1. K2CaZr(C2O4)4·8H2O in I-4: r²SCAN+rVV10 in-plane electron effective mass m*ab 13 m_0, effective electron mass in the c direction 18 m_0
2. K2FeMo2O8·2H2O in P-1: r²SCAN+U effective mass mn* for electrons 4° away from the a axis 3.2 m_0, electron effective mass m* along a direction tilted 18° from the reciprocal axis b* 13 m_0, electron effective mass along a direction 20° from [001] 14 m_0
3. AgBr6EuFr2 in Fm-3m: r²SCAN+rVV10 absorption cross section per particle volume (C_abs/V) for a small sphere immersed in water, 400 to 700 nm 0.87 μm²/μm³, absorption cross section per particle volume (C_abs/V) for a small sphere immersed in water, 700 to 1350 nm 2.9 μm²/μm³
4. γ-FeNaO2: r²SCAN+U CBM effective mass 11.00 m_0
5. Cu2SSeSr in Cmcm: r2SCAN DOS at the Fermi level 0.011 per eV per atom
6. Mo3S4 in P-1: r2SCAN elastic constant C24 -16.2 GPa, elastic constant C25 -2.4 GPa, elastic constant C26 -2.6 GPa, elastic constant C34 29.0 GPa, elastic constant C35 1.7 GPa, elastic constant C36 1.7 GPa
7. AlMgN2Ti4 in P-6m2: r2SCAN mean net atomic charge of Ti from Bader analysis 0.88 e, mean net atomic charge of Al from Bader analysis -0.85 e, mean net atomic charge of N from Bader analysis -1.93 e
8. Mn2SbTi in Fm-3m: r2SCAN mean Mn Bader volume 14.2 Å3, mean Ti Bader volume 12.0 Å3, mean Sb Bader volume 23.9 Å3
9. C4H16B2N2 in P-1: HSE06 theoretical Eg^dir 7.26 eV, theoretical SOC-corrected band gap 6.87 eV
10. Ba2CaCrN4 in Pmmn: r2SCAN E_hull 96 meV/atom, energy of cohesion 4.60 eV/atom, crystallographic density Dx 4.89 g/cm3
11. Cu6Ga2Zn in C2/m: r2SCAN interband ε2 at 3 eV 10, interband ε2 at 5 eV 7.1
12. Ag3Ca2Zn in Fmmm: r2SCAN real part of the dielectric function at 633 nm -11, imaginary dielectric function ε2(633 nm) 8.8
13. Ag2HfSe4Tl2 in C2/m: HSE06 theoretical Eg 1.0 eV
14. In2OY4 in I4/mmm: r2SCAN DOS at the Fermi level 0.17 per eV per atom
15. Ga4La5 in C2/m: r2SCAN bulk modulus 40 GPa
16. F4LiRu in P21/c: HSE06 theoretical Eg 2.8 eV
17. AlTa4W3 in Pmmm: r2SCAN theoretical Eg 0.0 eV
18. Al9CaIr2 in I41/amd: r2SCAN unscreened intraband plasma energy 2.64 eV, minimum unscreened plasma energy over polarizations 2.15 eV, first (lowest) plasmon energy 17.28 eV, opaque-surface solar absorptance α_sol 40 %, daylight transmission at 10 nm thickness 17 %, energy width ΔE of the hyperbolic window 0.00 eV
19. BrClF8Rb2 in Immm: r2SCAN mean Rb Bader volume 25.8 Å3, mean Br Bader volume 19.4 Å3, mean Cl Bader volume 12.9 Å3, mean F Bader volume 15.0 Å3
20. CoSi3P3 in P21: r2SCAN mean net atomic charge of Co from Bader analysis -0.26 e, mean net atomic charge of Si from Bader analysis 1.46 e, mean net atomic charge of P from Bader analysis -1.37 e
21. CuGdRbTe3 in Cmcm: r²SCAN+rVV10 maximum ρλ over the transport axes 136 ×10⁻¹⁶ Ω m², spin polarization P of the electric current 21 %
22. Au2BaZn2 in P4/nmm: r2SCAN reflectance at a wavelength of 450 nm 67 %, reflectance at a wavelength of 550 nm 58 %, reflectance at a wavelength of 633 nm 64 %, reflectance at a wavelength of 650 nm 65 %
23. DyHo3Rb4Se8 in R-3m: r²SCAN+rVV10 E_hull 0.0 meV/atom, crystallographic density Dx 5.69 g/cm3
24. CuPd6Sc5 in Immm: r2SCAN theoretical Eg 0.0 eV